Calculated properties

With PBE, we obtain for the (111) surface of ZrIr (Pm-3m) a work function of 3.30 eV.

Calculations on the (101) surface plane of La1 Ni2 P2 (I4/mmm) (spin polarization neglected) with PBE yield a work function of 4.56 eV.

Calculations on the (011) surface plane of In2 Rh1 (Fddd) with r²SCAN yield a work function of 4.37 eV.

With r²SCAN, we obtain for the (001) surface plane of Au4 Hf8 K1 Os6 (P4/mmm) a work function of 0.91 eV.

Calculations on the (001) surface of CaNiSiH (Pnma) (no spin) with r2SCAN+rVV10 yield a work function of 2.47 eV.

Calculations on the (001) surface of SrPtP (P21/c) with r²SCAN yield a work function of 3.11 eV.

In the lab, Hf1 Si2 (Cmcm) shows a work function of 4.51 eV (298 K). With r²SCAN, we obtain for the (151) surface plane of Hf1 Si2 (Cmmm) a work function of 3.98 eV.

Calculations on the (110) surface plane of Os1 Pt1 Si1 (Pnma) with r²SCAN yield a work function of 4.87 eV.

Calculations on the (001) surface plane of C2 F5 La4 (Immm) with r2SCAN+rVV10 yield a work function of 2.13 eV.

With r2SCAN+rVV10, we obtain for the (0001) surface plane of As1 La1 Pd1 (P63/mmc) a work function of 2.21 eV.

With PBE, we obtain for the (211) surface plane of Ru1 Y2 (I4/mcm) a work function of 2.70 eV.

Calculations on the (211) surface plane of Ni1 Sc1 (Pm-3m) (spin polarization neglected) with r²SCAN yield a work function of 3.30 eV.